Sc2Ni3CuSi4 (P-4m2) by r2SCAN meta-GGA => free-carrier plasma energy without interband screening 5.22 eV, minimum Drude plasma frequency over polarization directions 4.60 eV, position of the lowest plasmon resonance 18.38 eV, total solar absorptance of an opaque surface 43 %, luminous transmittance of a 10 nm thick film 31 %, bandwidth of hyperbolic dispersion 0.00 eV
Cs1 Pu1 Rh1 S3 (P21/m, no. 11) by r2SCAN+rVV10 => V/N 28 A^3/atom
Hf1 Nb2 (Fd-3m, no. 227) by r2SCAN meta-GGA => heat of formation 0.1 eV/atom
Al2 Mn1 Ni3 (P-3m1, no. 164) by r2SCAN meta-GGA => absolute value of the nuclear quadrupole coupling constant of aluminum 1.42 MHz, highest pure quadrupole resonance frequency of aluminum 0.427 MHz
MgAl2Si2 (P-3m1) by r2SCAN meta-GGA => Al 3p electron count per atom (filled states) 2.0, barycentre of the filled part of the Al 3p band referenced to the Fermi energy -5.08 eV, Si 3p electron count per atom (filled states) 3.6, barycentre of the filled part of the Si 3p band referenced to the Fermi energy -3.15 eV
Cu5 Nb1 Pt6 (Cmmm, no. 65) by r2SCAN meta-GGA => mean atoms-in-molecules (AIM) basin volume for Nb 11.3 Å^3, mean atoms-in-molecules (AIM) basin volume for Pt 17.3 Å^3, mean atoms-in-molecules (AIM) basin volume for Cu 10.4 Å^3
Cu3 Sb1 Te4 (I-42m, no. 121) by HSE06 hybrid DFT => calculated VBM–CBM gap 0.0 eV
Ba2 Ge1 Rh2 Si1 (P4mm, no. 99) by r2SCAN+rVV10 => fractional change in magnetic moment per fractional change in volume -2.05, bulk modulus 26.4 GPa
P2 S3 Sc6 Se1 (C2/m, no. 12) by r2SCAN meta-GGA => free-carrier plasma energy without interband screening 3.81 eV, minimum Drude plasma frequency over polarization directions 3.11 eV, position of the lowest plasmon resonance 1.91 eV, width Δ(ħω) of the transparency band above the plasmon 0.00 eV, total solar absorptance of an opaque surface 48 %, luminous transmittance of a 10 nm thick film 73 %
Ag1 Sc1 Ta1 (P4/nmm, no. 129) by r2SCAN meta-GGA => calculated VBM–CBM gap 0.0 eV
As1 Se6 Sn3 (P21/m, no. 11) by r2SCAN+rVV10 => G-modulus 14.7 GPa, tensile modulus 38.1 GPa, Poisson's coefficient ν 0.29, crystal density 5.79 g/cm³, bulk modulus 27.8 GPa, Ranganathan–Ostoja-Starzewski anisotropy index 2.3
Ce5Ta2O12 (C2/m) by r2SCAN+U => electron mass parallel to the c-axis 2.0 mₑ, m_e*[010] 2.7 mₑ